DFT results

When Pm-3m TiRe(110) on P63mc AlN(11-20) is calculated with r2SCAN+rVV10, the shortest distance across is 1.98 Å and the interface dipole is 0.933 eV. When indium(110) [I4/mmm] deposited on lanthanum bromide (10$\bar{1}$0) [P6$_3$/m] is calculated with r2SCAN+rVV10, the shortest distance across is 3.42 Å and the interface dipole is -0.100 eV. We ran r2SCAN+rVV10 on PrCd(100) [Pm$\bar{3}$m] deposited on cadmium sulfide (100) [F$\bar{4}$3m] and found that its shortest distance across is 2.66 Å and its interface dipole is -1.02 eV. When YGe$_3$(010) [Cmcm] deposited on lithium fluoride (100) [Fm$\bar{3}$m] is calculated with r2SCAN+rVV10, the shortest distance across is 2.52 Å and the interface dipole is 2.05 eV.